- an O vacancy in amorphous InGaZnO4 (cooled at 270 K/ps), 32 sampled sites that can trap electrons, Fermi level at the conduction band minimum: DD-PBE0 (remark: a learned potential made the glass; not checked against measurements) share of sites whose stable charge is 0 75 %, share of sites whose stable charge is +2 25 %
- V_O+2H complex in a-InGaO (In:Ga = 1:1), n = 8 electron-trap sites, E_F = E_CBM: DD-PBE0 (remark: a learned potential made the glass; not checked against measurements) share of sites whose stable charge is 0 62 %, share of sites whose stable charge is +2 38 %
- oxygen vacancy in amorphous In–Ga–Zn–O (In:Ga:Zn = 1:3:6), n = 32 electron-trap sites, E_F = E_CBM: HSE06 hybrid DFT (remark: a learned potential made the glass; not checked against measurements) share of sites whose stable charge is 0 62 %, share of sites whose stable charge is +2 38 %